Simulation summary

- BaBAsO5 (P3121): r²SCAN (remark: signs depend on the cell's orientation) piezoelectric strain coefficient d11 1.8 pC/N, piezoelectric strain coefficient d14 -3.1 pC/N
- CuDy3SiSe7 (P63, #173): r²SCAN (remark: signs depend on the cell's orientation) piezoelectric strain coefficient d14 -2.4 pC/N, piezoelectric strain coefficient d15 -9.9 pC/N, piezoelectric strain coefficient d31 -18.1 pC/N, piezoelectric strain coefficient d33 49.8 pC/N
- CaGe2VO7 (C2, #5): r2SCAN+U and HSE06 (remark: signs depend on the cell's orientation) piezoelectric strain coefficient d34 -34.1 pC/N, piezoelectric strain coefficient d36 16.0 pC/N
- copper barium tin sulfide (BaCu2SnS4) (C2, #5): r²SCAN (remark: signs depend on the cell's orientation) piezoelectric strain coefficient d14 8.5 pC/N, piezoelectric strain coefficient d16 -3.1 pC/N, piezoelectric strain coefficient d21 -1.6 pC/N, piezoelectric strain coefficient d22 0.1 pC/N, piezoelectric strain coefficient d23 -0.7 pC/N, piezoelectric strain coefficient d25 15.9 pC/N
- digallium pentatelluride (Ga2Te5) (Cmc21, #36): r2SCAN+rVV10 and r2SCAN (remark: signs depend on the cell's orientation) piezoelectric strain coefficient d15 171 pC/N, piezoelectric strain coefficient d24 6.1 pC/N, piezoelectric strain coefficient d31 -0.2 pC/N, piezoelectric strain coefficient d32 -0.6 pC/N, piezoelectric strain coefficient d33 5.1 pC/N
- ZnTeO4 (Pnc2): r²SCAN (remark: signs depend on the cell's orientation) piezoelectric strain coefficient d15 4.4 pC/N, piezoelectric strain coefficient d24 -0.5 pC/N, piezoelectric strain coefficient d31 -1.0 pC/N, piezoelectric strain coefficient d32 0.6 pC/N, piezoelectric strain coefficient d33 1.8 pC/N
- BeCdSe2 (Pna21, #33): r²SCAN (remark: signs depend on the cell's orientation) piezoelectric strain coefficient d15 4.6 pC/N, piezoelectric strain coefficient d24 2.6 pC/N, piezoelectric strain coefficient d31 0.9 pC/N, piezoelectric strain coefficient d32 1.4 pC/N, piezoelectric strain coefficient d33 -1.7 pC/N
- AlGaCu2S4 (I-4, #82): r²SCAN (remark: signs depend on the cell's orientation) piezoelectric strain coefficient d14 2.2 pC/N, piezoelectric strain coefficient d15 0.6 pC/N, piezoelectric strain coefficient d31 0.5 pC/N, piezoelectric strain coefficient d36 2.1 pC/N
- Ag3NbS4 (P-43m): r2SCAN+rVV10 and r2SCAN (remark: signs depend on the cell's orientation) piezoelectric strain coefficient d14 -5.0 pC/N
- Ag2SnTeS2 (Cmc21): r2SCAN+rVV10 and r2SCAN (remark: signs depend on the cell's orientation) piezoelectric strain coefficient d15 -8.9 pC/N, piezoelectric strain coefficient d24 -16.5 pC/N, piezoelectric strain coefficient d31 -3.7 pC/N, piezoelectric strain coefficient d32 -8.2 pC/N, piezoelectric strain coefficient d33 9.0 pC/N
- Zr4Sr3BaO12 (Pm, #6): r²SCAN (remark: signs depend on the cell's orientation) piezoelectric strain coefficient d11 -1.5 pC/N, piezoelectric strain coefficient d12 1.1 pC/N, piezoelectric strain coefficient d13 0.0 pC/N, piezoelectric strain coefficient d15 -0.6 pC/N, piezoelectric strain coefficient d24 0.4 pC/N, piezoelectric strain coefficient d26 -0.1 pC/N
- Tb3Cu3Sb4 (I-43d): r²SCAN (remark: signs depend on the cell's orientation) piezoelectric strain coefficient d14 -12.4 pC/N